At the PET-OMat-S (machine-learned potential) level, Ti8Fe3Ni in P422 shows a ΔEf of -0.20 eV per atom.

According to HSE06 hybrid DFT, Nb5Ag in P4/mmm has a theoretical E_gap of 0.00 eV.

At the HSE06 hybrid DFT level, Sc3Ag2Al in P-3m1 shows a DOS near EF (about ±0.2 eV) of 0.591 states/eV per atom.

According to r2SCAN meta-GGA, LaPbS2Cl in P21/m has a ΔEf of -1.81 eV per atom.

According to MACE-MPA-0 (machine-learned potential), InGa2AlO6 in P1 has a ΔEf of -2.18 eV per atom.

According to DFT (PBEsol), MgGa2SnO6 in R3 has a ΔEf of -2.03 eV per atom.

According to HSE06 hybrid DFT, Cd9InSb2 in P-3m1 has a DOS near EF (about ±0.4 eV) of 0.298 states/eV per atom.

According to r2SCAN+D3(BJ)-ATM, Au2InSn in R3m has a ΔEf of -0.10 eV per atom.

At the r2SCAN meta-GGA level, Cs3RbAu2Bi2 in Pm shows a cell volume per atom of 43.6 A^3/atom.

According to TM, ScAg2Zn3 in P6/mmm has a cell volume per atom of 16.6 A^3/atom.

At the PBEsol+DMFT level, ZnTiO3 (zinc metatitanate) in P-1 shows a largest persistent d-electron local moment in the paramagnet of 0.027 Bohr magnetons and a maximum equal-time d-shell moment of 1.194 Bohr magnetons.

At the HSEsol+SOC level, Hf2Mo3Cr in R-3m shows a DOS near EF (about ±0.4 eV) of 0.432 states/eV per atom.

According to HISS, epsilon-tricobalt nitride (remark: doubtful: the cell isn't fully relaxed) has a magnetic moment per atom of 1.57 μ_B/atom.

According to DFT (PBEsol), KNaMg2Ge4O10F2 in C2/m has a static εr of 7.2.

According to r2SCAN+rVV10, TaWMo2S8 in P3m1 (remark: doubtful: it includes the strain energy of another functional's geometry) has a ΔEf of -1.08 eV per atom.

At the DFT (PBEsol) level, SrCu2O2 in I41/amd (+2% axial strain in the [001] direction) (remark: without LO-TO splitting) shows a highest optical phonon frequency at Γ of 593 cm-1.

At the TM level, Al2BSb3 in I-4m2 shows a cell volume per atom of 25.0 A^3/atom.

At the PET-OMat-S (machine-learned potential) level, Cd3HgTl4Cl4 in I-42m (-1.2% biaxial strain in the (001) plane) shows a cell volume per atom of 31.6 A^3/atom.

At the BEEF-vdW level, AgCuZn2 in Pmm2 shows a DOS near EF (about ±0.2 eV) of 0.299 states/eV per atom and a mean magnitude of the group velocity on the Fermi surface of 11.28 10⁵ m/s.

According to PBEsol+DMFT, V4C2SSe in P-6m2 has a largest persistent d-electron local moment in the paramagnet of 0.251 Bohr magnetons, a maximum equal-time d-shell moment of 1.814 Bohr magnetons and a quasiparticle mass renormalization of 1.310.

At the PBEsol on HSE06 bands+SOC level, KLi2Sb in R3m (remark: doubtful) shows an electron mobility (directional average, 300 K) of 149.6 cm2/V·s, a mobility of electrons within the basal plane at T = 300 K of 128.4 cm2/V·s, a mobility of electrons parallel to the c axis at T = 300 K of 192.0 cm2/V·s, a direction-averaged hole drift mobility at 300 K of 42.84 cm2/V·s, a hole drift mobility μp (⊥ c, T = 300 K) of 63.04 cm2/V·s and a c-axis hole mobility at 300 K of 2.452 cm2/V·s.

At the HSEsol+SOC level, La2Pd2GeAs in P-6m2 (P = 4 GPa) shows a theoretical E_gap of 0.00 eV.

At the DFT (PBEsol) level, BaSnSSe in Pmm2 shows a cell volume per atom of 30.6 A^3/atom.

According to optB88-vdW, La3MnSb in P4mm has a cell volume per atom of 28.8 A^3/atom.